Relaxed structures from a DFT study of interstitial H near the interface of pseudomorphic Al0.5Ga0.5N on GaN(0001)

They can include metastable forms and reference structures, such as a clean host or a free molecule. Learned potentials proposed many of the starting structures, and made any amorphous part.

A periodic cell (Al40Ga120HN160, charge +1), relaxed in r2SCAN:
321
Lattice="12.7344 0 0 0 11.0283 0 0 0 25.6158" pbc="T T T"
N 3.183 1.836 0.696
N 6.366 1.838 0.743
N 9.553 1.84 0.672
N 12.729 1.843 0.717
N 1.582 4.597 0.672
N 4.776 4.602 0.714
N 7.963 4.596 0.672
N 11.143 4.597 0.724
N 3.182 7.347 0.717
N 6.366 7.345 0.672
N 9.553 7.353 0.723
N 12.729 7.351 0.677
N 1.585 10.107 0.714
N 4.772 10.11 0.696
N 7.966 10.107 0.714
N 11.139 10.109 0.677
Ga 1.579 0.915 1.32
Ga 4.769 0.916 1.335
Ga 7.979 0.915 1.32
Ga 11.136 0.915 1.326
Ga 0.001 3.68 1.34
Ga 3.174 3.691 1.307
Ga 6.374 3.696 1.32
Ga 9.547 3.674 1.328
Ga 1.58 6.43 1.326
Ga 4.779 6.439 1.338
Ga 7.957 6.43 1.327
Ga 11.146 6.435 1.342
Ga 3.172 9.183 1.319
Ga 6.375 9.177 1.307
Ga 9.559 9.191 1.34
Ga 12.722 9.184 1.328
N 1.565 0.909 3.277
N 7.986 0.909 3.277
N 11.139 0.915 3.29
N -0.001 3.675 3.3
N 3.174 3.705 3.269
N 6.373 3.707 3.277
N 9.548 3.673 3.292
N 1.581 6.434 3.29
N 4.776 6.438 3.298
N 7.963 6.433 3.29
N 11.143 6.433 3.3
N 3.16 9.173 3.277
N 6.387 9.17 3.269
N 9.554 9.19 3.299
N 12.728 9.188 3.291
N 4.772 0.918 3.378
Ga 3.103 1.885 3.843
Ga 6.444 1.884 3.839
Ga 4.775 10.017 3.842
Ga 9.564 1.84 3.931
Ga 12.718 1.839 3.928
Ga 1.578 4.607 3.931
Ga 4.773 4.602 3.922
Ga 7.971 4.606 3.931
Ga 11.14 4.596 3.928
Ga 3.172 7.338 3.927
Ga 6.375 7.339 3.93
Ga 9.553 7.353 3.928
Ga 12.729 7.354 3.932
Ga 1.58 10.104 3.923
Ga 7.966 10.104 3.923
Ga 11.142 10.109 3.931
Ga 4.773 0.918 5.807
N 3.146 1.859 5.835
N 6.401 1.859 5.833
N 4.774 10.066 5.834
N 0 1.836 5.888
N 9.547 1.837 5.89
N 1.592 4.594 5.889
N 4.773 4.592 5.883
N 7.956 4.594 5.889
N 11.14 4.594 5.888
N 3.181 7.353 5.887
N 6.366 7.353 5.889
N 9.549 7.352 5.887
N 12.733 7.353 5.889
N 1.593 10.11 5.883
N 7.954 10.11 5.883
N 11.141 10.11 5.889
Ga 1.582 0.912 6.527
Ga 7.964 0.912 6.527
Ga 11.141 0.918 6.526
Ga 3.184 3.686 6.527
Ga 6.363 3.685 6.527
Ga 9.551 3.676 6.526
Ga 12.73 3.676 6.526
Ga 1.587 6.434 6.526
Ga 4.773 6.434 6.525
Ga 7.96 6.434 6.526
Ga 11.14 6.433 6.526
Ga 3.171 9.186 6.527
Ga 6.375 9.187 6.527
Ga 9.551 9.188 6.525
Ga 12.73 9.189 6.526
H 4.778 0.924 7.728
N 1.594 0.92 8.483
N 7.952 0.92 8.483
N 11.14 0.917 8.479
N 3.181 3.671 8.48
N 6.365 3.671 8.483
N 9.549 3.675 8.481
N 12.732 3.675 8.483
N 1.589 6.434 8.479
N 4.773 6.429 8.483
N 7.958 6.434 8.479
N 11.14 6.434 8.482
N 0.001 9.193 8.48
N 3.185 9.191 8.483
N 6.361 9.191 8.48
N 9.545 9.192 8.482
N 4.774 0.919 8.737
Ga 9.556 1.839 9.121
Ga 12.724 1.838 9.124
Ga 1.585 4.601 9.121
Ga 4.772 4.593 9.13
Ga 7.964 4.601 9.121
Ga 11.139 4.596 9.122
Ga 3.177 7.344 9.124
Ga 6.369 7.345 9.122
Ga 9.549 7.353 9.122
Ga 12.732 7.354 9.12
Ga 1.588 10.108 9.129
Ga 7.956 10.108 9.129
Ga 11.142 10.108 9.12
Ga 3.127 1.871 9.184
Ga 6.42 1.869 9.188
Ga 4.774 10.045 9.183
N 3.174 1.845 11.113
N 6.373 1.842 11.119
N 9.55 1.838 11.073
N 12.73 1.835 11.078
N 1.592 4.596 11.073
N 4.771 4.591 11.083
N 7.958 4.596 11.073
N 11.138 4.593 11.077
N 3.178 7.35 11.079
N 0 7.353 11.072
N 6.368 7.352 11.073
N 9.546 7.351 11.077
N 1.589 10.108 11.082
N 4.775 10.098 11.112
N 7.952 10.108 11.082
N 11.142 10.11 11.072
Ga 1.581 0.916 11.731
Ga 4.771 0.917 11.742
Ga 7.968 0.916 11.731
Ga 11.138 0.917 11.723
Ga 3.177 3.685 11.742
Ga 6.369 3.687 11.731
Ga 9.547 3.674 11.723
Ga 12.733 3.676 11.712
Ga 1.585 6.431 11.723
Ga 4.774 6.435 11.714
Ga 7.957 6.432 11.723
Ga 11.142 6.433 11.71
Ga 3.174 9.183 11.731
Ga 6.371 9.181 11.741
Ga 9.551 9.19 11.712
Ga 12.728 9.188 11.723
N 1.618 0.935 13.674
N 4.742 0.9 13.697
N 7.991 0.935 13.674
N 11.109 0.901 13.685
N 0.03 3.693 13.661
N 3.15 3.661 13.697
N 6.396 3.698 13.674
N 9.517 3.657 13.685
N 1.558 6.414 13.685
N 7.926 6.415 13.686
N 4.805 6.452 13.664
N 11.172 6.451 13.66
N 3.21 9.206 13.674
N 6.337 9.17 13.697
N 9.581 9.208 13.661
N 12.7 9.172 13.685
Al 3.18 1.838 14.278
Ga 6.368 1.839 14.29
Al 9.551 1.838 14.275
Ga 12.731 1.84 14.288
Al 1.587 4.596 14.275
Ga 4.774 4.599 14.293
Al 7.96 4.596 14.276
Ga 11.142 4.596 14.282
Ga 3.182 7.35 14.289
Al 6.366 7.349 14.276
Ga 9.551 7.353 14.283
Al 12.732 7.352 14.27
Ga 1.587 10.108 14.292
Al 4.773 10.107 14.278
Ga 7.962 10.107 14.292
Al 11.141 10.109 14.271
N 3.148 1.819 16.169
N 9.517 1.819 16.167
N 0.027 1.855 16.242
N 6.395 1.855 16.244
N 1.556 4.576 16.167
N 4.803 4.613 16.245
N 7.925 4.576 16.167
N 11.17 4.612 16.238
N 6.332 7.331 16.168
N 12.7 7.333 16.163
N 3.211 7.368 16.243
N 9.579 7.369 16.238
N 1.619 10.125 16.245
N 4.74 10.089 16.169
N 7.987 10.126 16.244
N 11.108 10.09 16.164
Al 1.594 0.921 16.809
Ga 4.765 0.914 16.814
Al 7.962 0.921 16.808
Ga 11.133 0.913 16.812
Al 0.002 3.679 16.807
Ga 3.173 3.671 16.813
Al 6.37 3.679 16.809
Ga 9.542 3.671 16.812
Ga 1.581 6.428 16.812
Al 4.778 6.435 16.811
Ga 7.95 6.428 16.812
Al 11.145 6.435 16.804
Al 3.186 9.192 16.809
Ga 6.357 9.184 16.813
Al 9.554 9.192 16.807
Ga 12.723 9.184 16.811
N 1.625 0.939 18.701
N 7.992 0.939 18.701
N 0.033 3.696 18.699
N 6.4 3.696 18.701
N 4.808 6.453 18.702
N 11.176 6.453 18.696
N 3.217 9.21 18.701
N 9.584 9.21 18.699
N 4.742 0.9 18.771
N 11.109 0.9 18.769
N 3.15 3.657 18.771
N 9.517 3.657 18.769
N 1.558 6.414 18.769
N 7.925 6.414 18.769
N 6.333 9.172 18.771
N 12.7 9.171 18.769
Ga 0.006 1.842 19.337
Al 3.177 1.835 19.338
Ga 6.373 1.842 19.339
Al 9.544 1.835 19.336
Al 1.585 4.592 19.336
Ga 4.781 4.598 19.338
Al 7.953 4.592 19.336
Ga 11.148 4.6 19.335
Al 6.362 7.35 19.337
Al 12.727 7.349 19.335
Ga 3.188 7.357 19.337
Ga 9.557 7.356 19.335
Ga 1.597 10.113 19.338
Al 4.769 10.107 19.338
Ga 7.965 10.113 19.338
Al 11.136 10.106 19.335
N 3.147 1.817 21.231
N 9.513 1.817 21.229
N 1.555 4.574 21.229
N 7.921 4.574 21.229
N 6.33 7.332 21.229
N 12.696 7.331 21.226
N 4.738 10.089 21.231
N 11.105 10.088 21.226
N 0.03 1.856 21.299
N 6.396 1.855 21.301
N 4.805 4.612 21.301
N 11.172 4.614 21.296
N 3.212 7.371 21.299
N 9.581 7.37 21.296
N 1.621 10.127 21.301
N 7.988 10.127 21.301
Al 1.595 0.922 21.866
Ga 4.765 0.914 21.866
Al 7.961 0.922 21.865
Ga 11.132 0.913 21.86
Al 0.001 3.679 21.862
Ga 3.172 3.67 21.863
Al 6.37 3.677 21.865
Ga 9.541 3.671 21.86
Ga 1.58 6.428 21.86
Al 4.778 6.436 21.861
Ga 7.95 6.428 21.86
Al 11.145 6.435 21.863
Al 3.187 9.193 21.866
Ga 6.356 9.185 21.864
Al 9.554 9.192 21.862
Ga 12.723 9.184 21.86
N 1.627 0.941 23.764
N 4.739 0.899 23.832
N 7.992 0.941 23.764
N 11.106 0.898 23.82
N 0.032 3.698 23.757
N 3.146 3.654 23.828
N 6.403 3.695 23.764
N 9.517 3.657 23.82
N 1.554 6.414 23.82
N 7.925 6.414 23.82
N 4.81 6.454 23.756
N 11.177 6.454 23.759
N 3.22 9.211 23.765
N 6.33 9.171 23.828
N 9.587 9.21 23.757
N 12.697 9.169 23.82
Ga -0.001 1.843 24.378
Al 3.18 1.836 24.398
Ga 6.37 1.84 24.389
Al 9.55 1.839 24.387
Al 1.583 4.595 24.387
Ga 4.779 4.601 24.375
Al 7.959 4.595 24.387
Ga 11.146 4.599 24.384
Al 6.364 7.347 24.387
Ga 3.186 7.351 24.378
Ga 9.555 7.354 24.383
Al 12.729 7.35 24.391
Ga 1.591 10.11 24.376
Al 4.771 10.108 24.398
Ga 7.966 10.11 24.376
Al 11.138 10.107 24.391

A periodic cell (Al40Ga120HN160, charge +1), relaxed in r2SCAN:
321
Lattice="12.7344 0 0 0 11.0283 0 0 0 25.6158" pbc="T T T"
N 3.179 1.841 0.679
N 6.367 1.842 0.726
N 9.545 1.84 0.681
N 12.731 1.843 0.724
N 1.586 4.595 0.68
N 4.774 4.598 0.726
N 7.954 4.597 0.681
N 11.14 4.598 0.726
N 3.182 7.355 0.729
N 6.362 7.353 0.681
N 9.548 7.356 0.726
N 12.727 7.352 0.679
N 1.589 10.113 0.729
N 4.77 10.111 0.683
N 7.957 10.113 0.726
N 11.135 10.111 0.679
Ga 1.593 0.929 1.335
Ga 4.768 0.922 1.326
Ga 7.961 0.925 1.343
Ga 11.133 0.919 1.329
Ga 0 3.682 1.341
Ga 3.175 3.677 1.329
Ga 6.37 3.682 1.343
Ga 9.541 3.675 1.331
Ga 1.58 6.431 1.326
Ga 4.779 6.438 1.34
Ga 7.95 6.432 1.332
Ga 11.142 6.438 1.342
Ga 3.185 9.196 1.34
Ga 6.36 9.189 1.328
Ga 9.551 9.195 1.342
Ga 12.72 9.188 1.323
N 1.588 0.932 3.295
N 4.77 0.926 3.291
N 7.957 0.923 3.302
N 11.135 0.92 3.294
N 3.177 3.68 3.294
N 6.365 3.681 3.303
N 9.543 3.678 3.294
N 12.73 3.681 3.301
N 1.581 6.432 3.29
N 4.774 6.436 3.301
N 7.95 6.436 3.296
N 11.137 6.437 3.301
N 3.178 9.196 3.308
N 6.362 9.191 3.293
N 9.545 9.193 3.302
N 12.719 9.189 3.287
Ga 3.181 1.845 3.922
Ga 6.365 1.843 3.923
Ga 9.547 1.843 3.928
Ga 12.725 1.844 3.92
Ga 1.586 4.596 3.925
Ga 4.771 4.596 3.922
Ga 7.957 4.6 3.928
Ga 11.135 4.597 3.923
Ga 3.175 7.343 3.904
Ga 6.364 7.356 3.928
Ga 9.543 7.354 3.924
Ga 12.727 7.353 3.922
Ga 1.569 10.121 3.888
Ga 4.78 10.12 3.908
Ga 7.955 10.113 3.923
Ga 11.133 10.113 3.924
N 3.181 1.842 5.887
N 6.364 1.843 5.887
N 9.547 1.841 5.889
N 12.727 1.843 5.885
N 1.587 4.597 5.888
N 4.769 4.599 5.888
N 7.955 4.601 5.889
N 11.137 4.597 5.886
N 3.171 7.355 5.878
N 6.356 7.359 5.895
N 9.543 7.354 5.887
N 12.727 7.352 5.887
N 1.552 10.131 5.863
N 4.767 10.119 5.88
N 7.952 10.114 5.888
N 11.133 10.111 5.887
Ga 3.136 9.217 6.357
Ga 1.585 0.936 6.503
Ga 4.774 0.931 6.513
Ga 7.957 0.924 6.519
Ga 11.137 0.922 6.515
Ga 3.179 3.681 6.517
Ga 6.366 3.682 6.516
Ga 9.546 3.679 6.519
Ga 12.726 3.679 6.514
Ga 1.58 6.431 6.512
Ga 4.767 6.431 6.513
Ga 7.953 6.437 6.52
Ga 11.132 6.432 6.517
Ga 6.367 9.199 6.513
Ga 9.543 9.19 6.516
Ga 12.714 9.186 6.503
H 4.136 8.638 8.087
N 3.299 9.125 8.439
N 1.614 0.903 8.47
N 7.962 0.92 8.481
N 11.148 0.911 8.475
N 4.785 0.953 8.477
N 3.181 3.68 8.478
N 6.37 3.689 8.477
N 9.549 3.676 8.477
N 12.729 3.661 8.477
N 1.565 6.411 8.476
N 4.758 6.444 8.487
N 7.95 6.441 8.48
N 11.136 6.429 8.479
N 0.023 9.178 8.468
N 6.356 9.201 8.485
N 9.557 9.186 8.478
Ga 9.557 1.839 9.114
Ga 12.73 1.831 9.115
Ga 3.191 1.853 9.121
Ga 6.388 1.863 9.12
Ga 1.578 4.57 9.118
Ga 4.779 4.589 9.118
Ga 7.965 4.603 9.116
Ga 11.138 4.589 9.117
Ga 9.546 7.349 9.118
Ga 12.719 7.338 9.12
Ga 6.369 7.354 9.129
Ga 1.537 10.138 9.128
Ga 7.974 10.111 9.117
Ga 11.143 10.107 9.112
Ga 3.13 7.224 9.197
Ga 4.865 10.218 9.193
N 0.007 1.826 11.069
N 3.192 1.839 11.07
N 6.37 1.839 11.076
N 9.559 1.836 11.067
N 1.594 4.591 11.07
N 4.775 4.593 11.075
N 7.964 4.597 11.069
N 11.144 4.589 11.073
N 0.003 7.348 11.069
N 3.175 7.337 11.107
N 9.55 7.349 11.074
N 6.368 7.354 11.077
N 1.613 10.094 11.051
N 4.788 10.121 11.101
N 7.963 10.106 11.073
N 11.157 10.105 11.063
Ga 1.603 0.92 11.708
Ga 4.781 0.938 11.743
Ga 7.967 0.92 11.709
Ga 11.145 0.914 11.716
Ga 0.001 3.669 11.709
Ga 3.183 3.677 11.723
Ga 6.375 3.679 11.711
Ga 9.551 3.672 11.718
Ga 1.573 6.417 11.742
Ga 4.789 6.424 11.726
Ga 7.962 6.43 11.722
Ga 11.141 6.428 11.709
Ga 0.001 9.179 11.718
Ga 3.197 9.184 11.719
Ga 6.384 9.185 11.735
Ga 9.559 9.188 11.707
N 1.628 0.931 13.652
N 4.748 0.904 13.692
N 7.994 0.936 13.657
N 11.115 0.898 13.677
N 0.034 3.69 13.656
N 3.154 3.656 13.683
N 6.401 3.695 13.659
N 9.522 3.656 13.68
N 1.56 6.411 13.692
N 4.81 6.449 13.666
N 7.93 6.415 13.682
N 11.176 6.45 13.657
N 3.22 9.206 13.658
N 6.341 9.171 13.688
N 9.587 9.208 13.655
N 12.711 9.171 13.675
Ga 0.003 1.835 14.28
Al 3.185 1.838 14.274
Ga 6.376 1.841 14.287
Al 9.555 1.837 14.267
Al 1.592 4.589 14.274
Ga 4.779 4.592 14.287
Al 7.963 4.594 14.269
Ga 11.145 4.593 14.281
Ga 3.187 7.349 14.288
Al -0.001 7.35 14.273
Al 6.372 7.35 14.276
Ga 9.555 7.352 14.282
Ga 1.597 10.108 14.286
Al 4.781 10.109 14.274
Ga 7.967 10.111 14.284
Al 11.146 10.108 14.266
N 3.151 1.818 16.162
N 9.52 1.818 16.159
N 0.032 1.853 16.233
N 6.399 1.855 16.238
N 1.56 4.574 16.163
N 4.806 4.611 16.238
N 7.928 4.575 16.16
N 11.174 4.611 16.234
N 6.336 7.332 16.164
N 12.702 7.333 16.161
N 3.214 7.369 16.238
N 9.582 7.369 16.235
N 1.623 10.125 16.236
N 4.744 10.089 16.163
N 7.991 10.126 16.236
N 11.113 10.089 16.158
Al 1.597 0.921 16.807
Ga 4.769 0.914 16.812
Al 7.966 0.921 16.806
Ga 11.136 0.913 16.809
Al 0.005 3.677 16.805
Ga 3.176 3.67 16.813
Al 6.374 3.679 16.807
Ga 9.544 3.67 16.809
Ga 1.584 6.427 16.812
Al 4.781 6.435 16.808
Ga 7.953 6.427 16.811
Al 11.148 6.435 16.805
Al 3.19 9.192 16.808
Ga 6.362 9.185 16.812
Al 9.558 9.192 16.805
Ga 12.727 9.185 16.812
N 1.627 0.939 18.697
N 7.994 0.939 18.696
N 0.035 3.696 18.696
N 6.402 3.697 18.697
N 4.81 6.454 18.698
N 11.178 6.453 18.696
N 3.219 9.21 18.698
N 9.586 9.21 18.696
N 4.743 0.901 18.766
N 11.111 0.9 18.765
N 3.151 3.657 18.767
N 9.519 3.657 18.765
N 1.559 6.415 18.766
N 7.927 6.415 18.766
N 6.335 9.172 18.767
N 12.703 9.172 18.766
Ga 0.007 1.842 19.338
Al 3.179 1.835 19.338
Ga 6.375 1.843 19.338
Al 9.546 1.836 19.336
Al 1.587 4.592 19.337
Ga 4.783 4.6 19.339
Al 7.955 4.593 19.337
Ga 11.15 4.599 19.338
Al 6.363 7.35 19.337
Al 12.729 7.349 19.337
Ga 3.191 7.356 19.339
Ga 9.559 7.357 19.338
Ga 1.599 10.114 19.34
Al 4.771 10.107 19.338
Ga 7.967 10.114 19.338
Al 11.138 10.107 19.337
N 3.147 1.818 21.229
N 9.514 1.818 21.227
N 1.555 4.575 21.228
N 7.923 4.575 21.228
N 6.331 7.332 21.228
N 12.698 7.332 21.228
N 4.739 10.089 21.229
N 11.106 10.089 21.227
N 0.03 1.857 21.298
N 6.397 1.857 21.298
N 4.806 4.614 21.298
N 11.172 4.614 21.297
N 3.213 7.371 21.299
N 9.581 7.371 21.297
N 1.622 10.128 21.299
N 7.989 10.128 21.297
Al 1.595 0.923 21.867
Ga 4.766 0.915 21.866
Al 7.962 0.923 21.866
Ga 11.132 0.915 21.865
Al 0.003 3.68 21.866
Ga 3.174 3.672 21.865
Al 6.371 3.68 21.867
Ga 9.541 3.672 21.865
Ga 1.582 6.429 21.866
Al 4.779 6.437 21.867
Ga 7.949 6.429 21.865
Al 11.145 6.437 21.866
Al 3.187 9.194 21.868
Ga 6.357 9.186 21.866
Al 9.554 9.194 21.866
Ga 12.724 9.186 21.866
N 1.625 0.942 23.762
N 4.739 0.901 23.825
N 7.993 0.942 23.761
N 11.105 0.901 23.824
N 0.033 3.699 23.761
N 3.147 3.658 23.824
N 6.401 3.699 23.762
N 9.514 3.658 23.825
N 1.555 6.415 23.825
N 7.922 6.415 23.825
N 4.809 6.456 23.763
N 11.175 6.455 23.761
N 3.217 9.213 23.763
N 6.33 9.172 23.825
N 9.584 9.212 23.761
N 12.697 9.172 23.825
Ga 0.001 1.843 24.386
Al 3.179 1.839 24.394
Ga 6.371 1.843 24.387
Al 9.545 1.839 24.396
Al 1.586 4.595 24.395
Ga 4.778 4.599 24.387
Al 7.954 4.596 24.396
Ga 11.144 4.6 24.387
Ga 3.186 7.356 24.388
Al 6.362 7.352 24.396
Ga 9.553 7.357 24.387
Al 12.728 7.352 24.394
Ga 1.594 10.114 24.387
Al 4.771 10.11 24.396
Ga 7.962 10.114 24.387
Al 11.136 10.11 24.395

A periodic cell (Al40Ga120HN160, charge +1), relaxed in r2SCAN:
321
Lattice="12.7344 0 0 0 11.0283 0 0 0 25.6158" pbc="T T T"
N 0.002 1.84 0.731
N 3.181 1.838 0.686
N 6.369 1.84 0.724
N 9.548 1.838 0.678
N 1.59 4.595 0.679
N 4.778 4.596 0.724
N 7.957 4.594 0.678
N 11.143 4.596 0.724
N 3.186 7.354 0.731
N 6.366 7.351 0.678
N 9.551 7.353 0.723
N 12.731 7.352 0.685
N 1.593 10.111 0.744
N 4.773 10.108 0.685
N 7.96 10.112 0.723
N 11.14 10.108 0.685
Ga 1.597 0.93 1.339
Ga 4.774 0.919 1.327
Ga 7.964 0.923 1.341
Ga 11.133 0.919 1.327
Ga 0.003 3.684 1.339
Ga 3.18 3.678 1.327
Ga 6.374 3.679 1.341
Ga 9.543 3.673 1.328
Ga 1.586 6.428 1.327
Ga 4.785 6.435 1.339
Ga 7.953 6.429 1.329
Ga 11.142 6.434 1.339
Ga 3.195 9.191 1.34
Ga 6.365 9.185 1.327
Ga 9.551 9.191 1.339
Ga 12.722 9.184 1.326
N 1.593 0.923 3.325
N 4.776 0.92 3.292
N 7.96 0.92 3.299
N 11.137 0.92 3.292
N 0.001 3.682 3.298
N 3.182 3.679 3.291
N 6.37 3.677 3.299
N 9.546 3.674 3.291
N 1.589 6.43 3.292
N 4.78 6.435 3.298
N 7.956 6.431 3.292
N 11.139 6.434 3.297
N 3.184 9.192 3.326
N 6.366 9.187 3.29
N 9.549 9.189 3.297
N 12.73 9.189 3.317
Ga 1.588 10.11 3.834
Ga 6.371 1.841 3.926
Ga 9.546 1.842 3.93
Ga 12.717 1.849 3.918
Ga 3.2 1.85 3.921
Ga 1.592 4.593 3.929
Ga 4.78 4.595 3.922
Ga 7.959 4.596 3.93
Ga 11.135 4.594 3.921
Ga 3.185 7.334 3.919
Ga 12.731 7.334 3.921
Ga 6.371 7.352 3.929
Ga 9.546 7.351 3.925
Ga 4.792 10.117 3.923
Ga 7.957 10.11 3.922
Ga 11.124 10.117 3.921
N 6.369 1.837 5.886
N 9.55 1.837 5.888
N 3.206 1.861 5.879
N 12.714 1.859 5.878
N 1.592 4.595 5.889
N 4.786 4.594 5.882
N 7.959 4.595 5.888
N 11.131 4.592 5.881
N 3.192 7.325 5.879
N 12.725 7.321 5.879
N 6.37 7.354 5.888
N 9.547 7.354 5.886
N 4.801 10.117 5.88
N 7.958 10.114 5.881
N 11.116 10.117 5.879
N 1.594 10.108 5.98
Ga 4.787 0.925 6.532
Ga 7.958 0.921 6.526
Ga 11.133 0.925 6.532
Ga 1.594 1.072 6.513
Ga 3.197 3.701 6.527
Ga 6.373 3.673 6.526
Ga 9.544 3.672 6.526
Ga 12.721 3.7 6.527
Ga 1.593 6.426 6.532
Ga 4.795 6.416 6.527
Ga 7.959 6.429 6.525
Ga 11.119 6.413 6.527
Ga 3.307 9.119 6.516
Ga 12.602 9.111 6.513
Ga 6.39 9.188 6.527
Ga 9.525 9.187 6.527
H 1.564 10.12 7.005
N 1.591 0.917 8.465
N 4.775 0.919 8.48
N 7.958 0.918 8.482
N 11.143 0.919 8.48
N -0.001 3.677 8.48
N 3.184 3.677 8.478
N 6.367 3.675 8.481
N 9.55 3.676 8.479
N 1.592 6.434 8.48
N 4.775 6.433 8.481
N 7.959 6.433 8.479
N 11.141 6.433 8.48
N 0.002 9.191 8.463
N 3.182 9.191 8.468
N 6.367 9.19 8.479
N 9.55 9.19 8.481
Ga 3.19 1.841 9.122
Ga 6.369 1.839 9.123
Ga 9.549 1.84 9.121
Ga 12.728 1.84 9.124
Ga 1.593 4.595 9.121
Ga 4.777 4.593 9.125
Ga 7.96 4.596 9.12
Ga 11.138 4.593 9.125
Ga 0 7.347 9.122
Ga 3.184 7.346 9.125
Ga 6.37 7.352 9.121
Ga 9.547 7.35 9.123
Ga 4.782 10.112 9.123
Ga 7.957 10.111 9.125
Ga 11.138 10.112 9.122
Ga 1.592 10.108 9.167
N 3.184 1.838 11.069
N 6.364 1.836 11.076
N 9.553 1.839 11.071
N 12.733 1.836 11.075
N 1.593 4.596 11.07
N 4.772 4.593 11.077
N 7.961 4.596 11.071
N 11.14 4.593 11.077
N 0.002 7.355 11.069
N 3.18 7.352 11.076
N 6.369 7.353 11.071
N 9.548 7.351 11.076
N 1.589 10.108 11.09
N 4.776 10.11 11.07
N 7.956 10.108 11.077
N 11.146 10.11 11.069
Ga 1.593 0.927 11.718
Ga 4.774 0.918 11.722
Ga 7.96 0.92 11.71
Ga 11.139 0.918 11.721
Ga 0 3.678 11.71
Ga 3.182 3.676 11.721
Ga 6.369 3.677 11.71
Ga 9.547 3.675 11.72
Ga 1.589 6.431 11.722
Ga 4.778 6.433 11.71
Ga 7.956 6.431 11.72
Ga 11.142 6.433 11.71
Ga 3.191 9.187 11.718
Ga 6.366 9.188 11.721
Ga 9.55 9.19 11.71
Ga 12.726 9.185 11.729
N 1.623 0.938 13.662
N 4.743 0.901 13.682
N 7.99 0.938 13.659
N 11.112 0.901 13.682
N 0.031 3.694 13.659
N 3.152 3.658 13.682
N 6.398 3.695 13.659
N 9.52 3.658 13.682
N 1.56 6.415 13.682
N 7.928 6.416 13.682
N 4.806 6.452 13.659
N 11.174 6.452 13.659
N 3.215 9.209 13.662
N 6.335 9.173 13.682
N 9.583 9.209 13.659
N 12.703 9.172 13.685
Ga 0 1.84 14.283
Al 3.184 1.839 14.271
Ga 6.369 1.839 14.281
Al 9.55 1.838 14.268
Al 1.592 4.595 14.269
Ga 4.777 4.596 14.281
Al 7.959 4.595 14.268
Ga 11.143 4.596 14.281
Al 0 7.351 14.27
Ga 3.185 7.352 14.283
Al 6.367 7.352 14.268
Ga 9.552 7.353 14.281
Ga 1.593 10.11 14.284
Al 4.776 10.11 14.27
Ga 7.96 10.11 14.281
Al 11.142 10.11 14.27
N 3.15 1.819 16.163
N 9.518 1.819 16.161
N 0.029 1.856 16.238
N 6.396 1.855 16.236
N 1.558 4.576 16.162
N 4.804 4.613 16.236
N 7.926 4.576 16.161
N 11.172 4.613 16.236
N 6.334 7.333 16.161
N 12.701 7.333 16.163
N 3.213 7.37 16.238
N 9.58 7.37 16.236
N 1.621 10.127 16.238
N 4.742 10.09 16.163
N 7.988 10.127 16.236
N 11.11 10.09 16.162
Al 1.596 0.922 16.805
Ga 4.767 0.915 16.809
Al 7.963 0.922 16.803
Ga 11.134 0.915 16.809
Al 0.004 3.679 16.805
Ga 3.175 3.672 16.809
Al 6.371 3.679 16.803
Ga 9.542 3.672 16.808
Ga 1.583 6.428 16.81
Al 4.78 6.436 16.804
Ga 7.951 6.429 16.808
Al 11.147 6.436 16.804
Al 3.188 9.193 16.805
Ga 6.359 9.186 16.809
Al 9.555 9.193 16.804
Ga 12.726 9.186 16.81
N 1.626 0.939 18.698
N 7.994 0.94 18.697
N 0.035 3.696 18.698
N 6.401 3.697 18.696
N 4.81 6.454 18.697
N 11.178 6.454 18.697
N 3.218 9.211 18.698
N 9.586 9.211 18.697
N 4.743 0.901 18.768
N 11.111 0.901 18.767
N 3.151 3.658 18.768
N 9.519 3.658 18.766
N 1.559 6.415 18.768
N 7.927 6.415 18.766
N 6.335 9.172 18.767
N 12.702 9.172 18.768
Ga 0.007 1.843 19.337
Al 3.179 1.836 19.336
Ga 6.374 1.843 19.335
Al 9.546 1.836 19.335
Al 1.587 4.593 19.336
Ga 4.783 4.6 19.336
Al 7.954 4.593 19.334
Ga 11.15 4.6 19.336
Al 6.362 7.35 19.335
Ga 3.191 7.357 19.337
Ga 9.558 7.357 19.335
Al 12.73 7.35 19.336
Ga 1.599 10.114 19.338
Al 4.77 10.107 19.336
Ga 7.966 10.114 19.335
Al 11.138 10.107 19.336
N 3.147 1.817 21.23
N 9.515 1.818 21.228
N 1.556 4.575 21.23
N 7.923 4.575 21.226
N 6.331 7.332 21.228
N 12.699 7.333 21.23
N 4.739 10.089 21.23
N 11.108 10.089 21.23
N 0.031 1.856 21.3
N 6.398 1.856 21.298
N 4.806 4.614 21.298
N 11.174 4.614 21.298
N 3.214 7.372 21.3
N 9.582 7.371 21.298
N 1.623 10.128 21.301
N 7.99 10.128 21.298
Al 1.596 0.922 21.868
Ga 4.766 0.914 21.864
Al 7.963 0.922 21.863
Ga 11.133 0.914 21.864
Al 0.004 3.679 21.865
Ga 3.175 3.671 21.863
Al 6.371 3.679 21.863
Ga 9.541 3.672 21.861
Ga 1.583 6.429 21.864
Al 4.779 6.436 21.865
Ga 7.95 6.428 21.861
Al 11.146 6.436 21.865
Al 3.187 9.194 21.867
Ga 6.358 9.185 21.863
Al 9.555 9.193 21.865
Ga 12.726 9.186 21.865
N 1.627 0.939 23.767
N 4.74 0.899 23.827
N 7.995 0.941 23.76
N 11.108 0.9 23.827
N 0.035 3.697 23.763
N 3.149 3.656 23.826
N 6.403 3.697 23.76
N 9.516 3.657 23.823
N 1.557 6.415 23.828
N 7.924 6.414 23.822
N 4.81 6.455 23.762
N 11.179 6.455 23.762
N 3.218 9.212 23.767
N 6.332 9.171 23.825
N 9.587 9.212 23.762
N 12.701 9.172 23.831
Ga 0.004 1.842 24.386
Al 3.181 1.838 24.395
Ga 6.373 1.842 24.384
Al 9.547 1.838 24.393
Al 1.589 4.594 24.393
Ga 4.781 4.598 24.384
Al 7.956 4.594 24.392
Ga 11.146 4.598 24.384
Ga 3.189 7.355 24.386
Al 6.365 7.351 24.392
Ga 9.554 7.355 24.383
Al 12.731 7.351 24.395
Ga 1.596 10.113 24.391
Al 4.773 10.108 24.395
Ga 7.963 10.113 24.383
Al 11.139 10.108 24.395
